Task: estimate the r2SCAN-D4/SMD//B3LYP-D4 result for the aqueous cleavage of the Si-Ge bond of SiH(GeH3)2-GeH3 (a cluster model of SiGe) by NH2O⁻ (3 further explicit waters, etchant at 1 mol/L, associative path) (remark: this method missed its lab check; the change with temperature is unreliable; ωB97M-V's barriers for Ge and SiGe are far above those from measured etch rates).
Answer: log10 of the reaction rate per bond in 1/s from the Eyring equation at 80 °C with 1 M etchant 2.4

Task: estimate the DFT (r2SCAN) result for polar o-HfO2 co-doped with cation-site Sc (6.25%) and anion-site H (3.12%) (no applied stress, one quasirandom Hf30Sc2O62H2 supercell, single-domain homogeneous reversal, Pbcm-mediated, O crossing from one side of the cation planes to the other) (remark: not checked against measurements).
Answer: energy barrier for polarization reversal 169.9 meV per formula unit, energy difference between the reversed and initial states at fixed dopant positions -0.1 meV per formula unit and half the switched polarization along c 67.9 μC/cm2

Task: estimate the HSE06 on r2SCAN geometries result for a Zn atom (bonded to 4 O; to 5 O without the defect; 3.76 Å from the defect) at interstitial H (charge -1; as a hydroxyl; nearest metals In at 2.4 Å, Ga at 2.5 Å, Ga at 2.7 Å, In at 2.8 Å and In at 2.8 Å) in amorphous multicomponent oxide with In, Ga and Zn cations in a mole ratio of 1:4:1 (remark: such values missed their lab check; a learned potential made the glass; metals trap two of the electrons, and in HSE06 such forms are almost never as stable as charge +1; includes a lasting rearrangement of the glass).
Answer: ⁶⁷Zn NQCC (C_Q) 13.3 MHz

Q: What does PW6B95-D3(BJ)//ωB97X-D3(BJ) give for the gas-phase abstraction Cu(P(CH3)3)(acac) + CH3 → Cu(CH3C(O)CHC(CH2)O)(P(CH3)3) + CH4 (acac: acetylacetonate) (remark: the same calculation in ωB97M-V missed its lab check on activation energies)?
A: The doublet TS enthalpy relative to isolated reactants (T = 298 K) is 30.6 kJ/mol.

Q: What does PBEsol on rescaled r2SCAN geometries give for an additional S atom in a-W2N (in one cell, at the highest saddle of the easiest endless path, with nearby atoms W 2.28, W 2.28, W 2.32, W 2.36, N 2.40, N 2.58, W 2.86 Å away, without zero-point energy) (remark: not checked against measurements; an unconverged hop may be higher; for H in metallic glasses such barriers are mostly above the measured ones; a learned potential made the glass)?
A: The E_a per atom for permeation from triplet S2(g) is 1.25 eV.

Q: What does one-shot HSE06 on r2SCAN+rVV10 orbitals and geometries give for a free-standing (011) film of 8 cation layers cut from polar orthorhombic (Pca21) Hf0.5Zr0.5O2 (polar axis c, Hf and Zr in alternate planes, with 4 H2O taken up on each face and 1 × (H⁺ taken off on the positive face and H⁺ added on the negative face) per 37 Å² cell) (remark: not checked against measurements; the bare film is only metastable; some molecules are loosely bound and turn easily; sensitive to the arrangement of H)?
A: The ionization potential change ΔI compared with the bare slab (bulk valence band top to vacuum level, both faces averaged) is 0.21 eV.

Q: What does r2SCAN+rVV10 give for the band of the bend of CH bonded to two C and Ru (the 6th highest in wavenumber of 7 such; 3 modes per cell) at the reacting site after the step RuCp2 → Ru(C5H5)* + C5H5* on bare Ru(0001) (1.0 nm² cell) (remark: such values missed their lab check in r2SCAN+rVV10; the product may have lower forms)?
A: The intensity-weighted band center in the harmonic approximation is 878 cm^-1 and the harmonic frequency ω of the deuterated analog (D for H) is 699 cm^-1.

Q: What does hybrid DFT (HSE06) give for a Ga vacancy with added H near the interface of amorphous SiO2 on β-Ga2O3(-201) (2.5 Å on the β-Ga2O3 side of interface 1) (remark: one site in one model; includes a wider rearrangement of the stack; not checked against measurements)?
A: The passivation reaction energy (negative if exothermic) exchanging atoms with H2 molecules (Fermi level at mid-gap of β-Ga2O3) is -1.39 eV.